DFT results

NaZrAu2Sn2 (space group I-42d, no. 122) by DFT (r2SCAN) => density 8.88 g/cm³, energy above competing phases 3 meV/atom, cohesive energy 3.81 eV/atom, states at Fermi level 0.62 per eV per atom
Na5Mg3Mn2Se10 (space group C2/m) by DFT-PBEsol => density 4.23 g/cm³, states at Fermi level 0.32 per eV per atom
Fe2B (space group Fddd, no. 70) by DFT-PBE => density 7.55 g/cm³, energy above competing phases 7 meV/atom, cohesive energy 5.66 eV/atom, states at Fermi level 0.78 per eV per atom [experimental value: Fe2B (tetragonal, I4/mcm): density 7.34 g/cm³ (theoretical density)]
Fe2OI4 (space group C2/m) by r2SCAN+rVV10 => density 4.29 g/cm³, energy above competing phases 74 meV/atom, cohesive energy 3.20 eV/atom
cubic perovskite RbPdF3 by DFT (r2SCAN) => density 5.20 g/cm³, energy above competing phases -38 meV/atom, cohesive energy 3.64 eV/atom [experimental value: density 5.2 g/cm³ (cubic perovskite, single crystal, X-ray)]
PtPoO4 (space group P21/c, no. 14) by r2SCAN+rVV10 => density 10.82 g/cm³, energy above competing phases 20 meV/atom, cohesive energy 4.22 eV/atom
AlBO3 (space group C2/c, no. 15) by DFT (r2SCAN) => density 3.81 g/cm³, energy above competing phases 50 meV/atom, cohesive energy 6.57 eV/atom
LuB2C (space group Pbam) by DFT-PBE => density 8.53 g/cm³, energy above competing phases -18 meV/atom, cohesive energy 6.67 eV/atom, states at Fermi level 0.20 per eV per atom
orthorhombic LaFeO3 by r2SCAN+U => density 6.60 g/cm³, energy above competing phases -81 meV/atom [experimental value: density 6.631 g/cm³ (perovskite, from unit-cell volume)]
LiCrSe2 (space group Fd-3m, no. 227) by DFT (r2SCAN) => density 4.89 g/cm³, cohesive energy 3.63 eV/atom
LaAuZn (space group P63/mmc, no. 194) by DFT (r2SCAN) => density 9.54 g/cm³, cohesive energy 3.67 eV/atom, states at Fermi level 0.634 per eV per atom
TlNiF6 (space group P-1, no. 2) by r2SCAN+U => density 6.10 g/cm³, energy above competing phases 22 meV/atom
NiVO3 (space group P-1, no. 2) by r2SCAN+rVV10 => density 5.46 g/cm³, energy above competing phases 12 meV/atom
ZrTiH4 (space group P4/mmm) by DFT (r2SCAN) => density 4.85 g/cm³, energy above competing phases 20 meV/atom, cohesive energy 3.85 eV/atom, states at Fermi level 0.25 per eV per atom
LiCr2F6 (space group C2/c, no. 15) by r2SCAN+U => density 3.74 g/cm³, energy above competing phases -1 meV/atom
double perovskite Sr2YOsO6 by DFT (r2SCAN) => density 6.63 g/cm³, energy above competing phases -58 meV/atom, cohesive energy 6.04 eV/atom